Computed values

AsGa2In2P3 (P1, #1), neutral Ga_{In} (site 1 of 4), supercell of 32 atoms | DFT-r2SCAN | mean outward displacement of first-shell atoms from the defect site: -0.127 Å | maximum host-atom displacement Δr_max: 0.144 Å
tin aluminum oxide SnAl2O4 (Ama2, #40), neutral Sn_{Al}, supercell of 42 atoms | DFT-PBEsol | total magnetic moment per cell: 1 μ_B | highest spin magnetic moment among all atomic sites: 0.165 μ_B
SSb3Te2 (P-3m1, #164), neutral V_{Te} (site 1 of 2), supercell size: 48 atoms, reference: pure elements | optB86b-vdW (remark: doubtful: it includes the strain energy of another functional's geometry) | defect formation enthalpy ΔHf: 1.7 eV
Nb2Pt9Au intermetallic (P4/mmm, #123), neutral V_{Pt} (site 4 of 4), supercell of 24 atoms | DFT-PBEsol | DOS near EF (about ±0.4 eV): 0.526 states/eV per atom
ZrTaAu8 intermetallic (Cmmm, #65) | HSEsol | DOS near EF (about ±0.4 eV): 0.413 states/eV per atom
Fe4Al3Si (P4/mmm) | DFT-PBEsol | transverse acoustic velocity vT in polycrystalline form: 4.451 km/s | Debye characteristic temperature from elastic data: 658.8 K
Ni2ZnSn3Pb intermetallic (Cm, #8) | DFT-r2SCAN | calculated VBM–CBM gap: 0.0 eV
BaAu12 intermetallic (C2/m, #12), In_{Au} (site 2 of 3), 1 of 24 replaced | DFT-PBEsol | DOS near EF (about ±0.4 eV): 0.273 states/eV per atom
PtNi3Al4 intermetallic (I4/mmm, #139), (1 0 0)-oriented surface, 4.1 Å thick film | DFT-HSE06 | DOS near EF (about ±0.2 eV): 0.440 states/eV per atom
Heusler Co2GeTi | DFT (LDA) | net magnetization: 0.4 μ_B/atom [measured: saturation moment per atom 0.485 μB (L2_1)]
AgPb4 intermetallic (Ccce, #68) | DFT-PBEsol | volume: 28 Å³/atom
ordered WGe0.75Si1.25 (Amm2, #38) | DFT-HSE06 (remark: doubtful: it includes the strain energy of another functional's geometry) | E_form: -0.2 eV/atom
AsHf4PSb2 (P-3m1, #164) | optB88-vdW | DOS near EF (about ±0.2 eV): 0.224 states/eV per atom
BiNbO4 (P-1), Gd substituting for Nb (site 2 of 2), 1 in 4 | PBEsol+U | total magnetic moment per cell: 7 μ_B | highest spin magnetic moment among all atomic sites: 6.848 μ_B
Ag2F4ORuS (Cm, #8) | PBE0 | calculated VBM–CBM gap: 1.4 eV
tetragonal TlS (I4/mcm), Cd substituting for Tl (4-fold site), 1 in 16 | DFT-r2SCAN | lattice parameter a: 7.769 Å | lattice parameter c: 6.892 Å | doped-site bond distance d_avg, averaged over the 4 nearest neighbours: 2.590 Å | relative change in volume per atom: -2.663 %
MgYPd4Sn2 (R-3m), (10-10) surface, 5.3 Å film | DFT-r2SCAN | mean nearest-neighbour distance: 2.688 Å | slab thickness between the outermost nuclei: 3.794 Å | minimum interatomic distance: 2.619 Å
barium holmium palladium oxide BaHo2PdO5 (P4/mbm, #127), (1 0 1)-oriented surface, 4.3 Å thick film | DFT-PBEsol | highest spin magnetic moment among all atomic sites: 3.859 μ_B
AlAsGa5N5 (P3m1, #156), neutral V_{As}, supercell of 48 atoms | DFT-PBEsol | mean outward displacement of first-shell atoms from the defect site: -0.336 Å | maximum host-atom displacement Δr_max: 0.405 Å
hafnium tin sulfide HfSnS4, P_{S} (next to 1 Hf and 2 Sn) in a sheet, x_P = 12.5% | TASK (remark: doubtful) | ionization potential: 6.7 eV
CrIr (P4/mmm), (110) surface, 13.1 Å film | DFT-PBEsol (remark: doubtful) | electron spin polarization in an energy window around EF: 9.34 % | highest spin magnetic moment among all atomic sites: 2.064 μ_B
titanium tantalum niobium carbide Ti2TaNbC4 (R-3m, #166), neutral Ti_{Ta}, supercell of 32 atoms | DFT-r2SCAN | DOS near EF (about ±0.4 eV): 0.280 states/eV per atom
Pd3Sb2 (Ibam), (010) surface, 16.3 Å film | DFT-HSE06 | E_vac − EF: 4.6 eV
Fe3Co2 intermetallic (P4/mmm, #123), (1 0 1)-oriented surface, 11.0 Å thick film | DFT-HSE06 | net magnetization: 2.6 μ_B/atom
AsGe3P2 (C2/m, #12), nanosheet, 1-layer slab | sX-LDA | ionization potential: 6.0 eV
ordered Fe2Ga0.5Al2.5 (1 1 0) (P4/mmm, #123), 6.2 Å thick film | DFT-r2SCAN | DOS near EF (about ±0.2 eV): 0.553 states/eV per atom | electron spin polarization in an energy window around EF: -46.46 % | highest spin magnetic moment among all atomic sites: 2.517 μ_B
barium gold phosphide Ba8Au2P (C2/m, #12), (1 0 0)-oriented surface, 6.6 Å thick film | DFT-PBEsol | mean nearest-neighbour distance: 3.066 Å | slab thickness between the outermost nuclei: 3.917 Å | minimum interatomic distance: 2.839 Å
Mo3NbSe4Te4 (P3m1, #156), In_{Mo} (next to 6 Se), 1 of 9 replaced | MS0 | DOS near EF (about ±0.4 eV): 0.497 states/eV per atom
LaOS (1 1 0) (Cmce, #64), 8.0 Å thick film | DFT (LDA) | calculated minimum direct band gap: 1.897 eV
ordered Mg0.5Zn0.5Se (P3m1, #156) | SCAN | calculated width of the largest electronic gap close to EF: 2.176 eV | calculated energy gap between occupied and unoccupied states: 2.176 eV
hafnium oxide Hf3O (P6322, #182) | DFT-r2SCAN | E_form: -1.5 eV/atom
yttrium copper oxide Y2Cu2O5 (C2/m, #12), (0 1 0)-oriented surface, 3.9 Å thick film | DFT-HSE06 (remark: doubtful: this k-mesh is coarse for a metal) | ionization potential: 5.0 eV